DFT results

With r²SCAN+rVV10 with HSE06 band edges, we obtain for a Mg vacancy in Al$_{2}$Mg$_{2}$S$_{5}$ in P$\bar{3}$m1 (remark: further charges may be stable) an emission width at 300 K (electron capture at charge -1) of 0.45 eV.
Calculations on a random alloy of Si0.891Ge0.109 in Fd-3m with DFT-HSE06 yield a calculated band gap with spin-orbit coupling of 1.09 eV and a calculated gap bowing of 0.14 eV.
Calculations on the (100) surface of Sn$_{2}$Zn$_{3}$Ru$_{2}$ in Pnma (terminated by ZnSn (out of RuZnSn$_{2}$), with RuSn (out of RuZnSn$_{2}$), Zn, RuZn, RuZn, Zn, RuZnSn$_{2}$, RuZnSn$_{2}$ and Zn beneath) with DFT-r2SCAN yield a surface energy of 1.6 J/m2.
Calculations on Y3AlC3 in Pmma with r²SCAN+rVV10 yield an exfoliation energy of 237.1 meV/Å², an exfoliation energy of 425 meV/atom, a layer states at Fermi level of 0.55 per eV per atom, a layer work function of 4.65 eV and a layer net moment of 0.81 μB per formula unit.
With r²SCAN+rVV10 with HSE06 band edges, we obtain for Ni on Mg's site in AgMg2GaTe4 in I-42m an emission width at 300 K (hole capture at charge -1) of 0.20 eV.
With DFT-HSE06, we obtain for the (100) surface of W$_{2}$MnSe$_{2}$S$_{4}$ in Pc (Se-terminated, with Mn beneath, from the bulk band edges) an electron affinity of 4.5 eV.
With r²SCAN with HSE06 band edges, we obtain for a Be substitutional on B in BiBO$_{3}$ in P2$_{1}$/c (remark: further charges may be stable) a zero phonon line (electron capture at charge 0) of 4.04 eV, a relaxation energy (electron capture at charge 0) of 1.31 eV, a mean phonon energy (electron capture at charge 0) of 57 meV, a lower bound on the Huang Rhys factor (electron capture at charge 0) of 23.0, a classical barrier to nonradiative capture (electron capture at charge 0) of 1.43 eV and an emission peak if radiative (electron capture at charge 0) of 2.73 eV.
Calculations on the (110) surface of Sr5Co2N4 in P4/ncc (ending in half a plane of Sr over CoN2) with DFT-r2SCAN yield an outer atoms move out from slab middle (Sr) of -0.28 Å.
With r²SCAN+rVV10, we obtain for the (001) surface of La6SbP2Se3 in C2/m (ending in Sb over La and, on the other side, ending in La over Se) a mean surface energy of 1.36 J/m² and a mean tensile surface stress averaged over directions of 0.8 N/m.
With r²SCAN+rVV10 with HSE06 band edges, we obtain for Li on Sr's site in Sr4BiI5 in C2/m (site 4i at 0.5 0 0.76) (remark: further charges may be stable) a zero phonon line (electron capture at charge 0) of 1.42 eV, a relaxation energy (electron capture at charge 0) of 0.35 eV, a mean phonon energy (electron capture at charge 0) of 16 meV, a lower bound on the Huang Rhys factor (electron capture at charge 0) of 21.9, a classical barrier to nonradiative capture (electron capture at charge 0) of 0.81 eV and an emission peak if radiative (electron capture at charge 0) of 1.07 eV.
With DFT-HSE06, we obtain for S on P's site next to Sn on In's site in zinc-blende InP in F-43m a metastable transition level above valence band (+2/+1) of 1.12 eV, a metastable transition level below conduction band (+2/+1) of 0.23 eV, a metastable transition level above valence band (+1/0) of 1.09 eV and a metastable transition level below conduction band (+1/0) of 0.26 eV.
Calculations on a vanadium vacancy in VCa$_{3}$N$_{3}$ in Cmcm with DFT-HSE06 yield a transition level above valence band (+3/+2) of 0.47 eV and a transition level below conduction band (+3/+2) of 1.41 eV.
Calculations on a random alloy of Ga$_{0.508}$In$_{0.492}$P in F$\bar{4}$3m with r²SCAN+rVV10 yield a formation energy of -0.4 eV/atom.
With DFT-r2SCAN, we obtain for the (111) surface of pyrite-type SiP2 in Pa-3 (ending in half a plane of P over 3 P) a work function of 5.5 eV.
With DFT-r2SCAN, we obtain for the (001) surface of TiZr$_{3}$Ba$_{4}$O$_{12}$ in P4/mmm (ZrO$_{2}$-terminated, with BaO, ZrO$_{2}$, BaO and ZrO$_{2}$ beneath, from the bulk band edges) an electron affinity of 3.4 eV.
Calculations on an As substitutional on P in filled skutterudite Fe$_{4}$CeP$_{12}$ in Im$\bar{3}$ (in the growth that favours it most) with r²SCAN with HSE06 band edges yield a formation energy with Fermi level at valence band top (charge 0) of 0.20 eV.